derived from the RPA on the volume (on r2SCAN's orbitals) gives BaAg2SiTe4 [I222] a density by the RPA of 5.803 g/cm³.
derived from the RPA on the volume (on r2SCAN's orbitals) predicts that BaMgO2 [P3121] has a density by the RPA of 4.737 g/cm³.
derived from the RPA on the volume (on r2SCAN's orbitals) predicts that Rh2O3(II)-type Al₂O₃ has a density by the RPA of 4.023 g/cm³. Experiment gives Al2O3 (phase not stated) a density of 3980 kg/m³ (ceramic, 99.5% Al2O3).
derived from the RPA on the volume (on r2SCAN's orbitals) gives rhombohedral BiRbS₂ [R3̄m, No. 166] a density by the RPA of 5.30 g/cm³.
derived from the RPA on the volume (on r2SCAN's orbitals) gives rhombohedral NbZrC₂ [R3̄m, No. 166] a density by the RPA of 7.23 g/cm³.
derived from the RPA on the volume (on r2SCAN's orbitals) predicts that monoclinic Al₂Sr₂SiO₇ [P2₁, No. 4] has a density by the RPA of 3.777 g/cm³.
derived from the RPA on the volume (on r2SCAN's orbitals) gives orthorhombic SnCu₂SeS₂ [Cmc2₁, No. 36] a density by the RPA of 5.14 g/cm³.
derived from the RPA on the volume (on r2SCAN's orbitals) predicts that trigonal Sn₂CuCoHf₂ [P3m1, No. 156] has a density by the RPA of 11.04 g/cm³.
derived from the RPA on the volume (on r2SCAN's orbitals) predicts that WLi₂O₄-IV [C2/c, No. 15] has a density by the RPA of 6.09 g/cm³.
derived from the RPA on the volume (on r2SCAN's orbitals) gives beta-ScO₂H a density by the RPA of 3.40 g/cm³. Measurements on ScO2H (orthorhombic, Cmcm) find a density of 3020 kg/m³.
derived from the RPA on the volume (on r2SCAN's orbitals) predicts that monoclinic SiPN₃ [P2₁, No. 4] has a density by the RPA of 3.005 g/cm³.
derived from the RPA on the volume (on r2SCAN's orbitals) predicts that B20 TcSi has a density by the RPA of 7.73 g/cm³. When it is measured, the density is 7.848 g/cm³ (X-ray).
derived from the RPA on the volume (on r2SCAN's orbitals) gives Cu3TaTe4 [P-43m] a density by the RPA of 7.02 g/cm³.
derived from the RPA on the volume (on r2SCAN's orbitals) predicts that orthorhombic Mg₃SiO₄F₂ [Pnma, No. 62] has a density by the RPA of 3.199 g/cm³. As measured, Mg3SiO4F2 (Pnma) has a density of 3.186 g/cm³ (norbergite, X-ray).
derived from the RPA on the volume (on r2SCAN's orbitals) predicts that orthorhombic HgBaS₂ [Pmc2₁, No. 26] has a density by the RPA of 6.02 g/cm³. In experiments on it, the density is 5.92 g/cm³ (measured density).
derived from the RPA on the volume (on r2SCAN's orbitals) gives B2 RuSc a density by the RPA of 7.40 g/cm³. As measured, it has a density of 7.4 g/cm³ (B2).
derived from the RPA on the volume (on r2SCAN's orbitals) predicts that tetragonal In₃AgAs₂Se₂ [P4̄m2, No. 115] has a density by the RPA of 5.63 g/cm³.
derived from the RPA on the volume (on r2SCAN's orbitals) gives rhombohedral NbTiC₂ [R3̄m, No. 166] a density by the RPA of 6.43 g/cm³.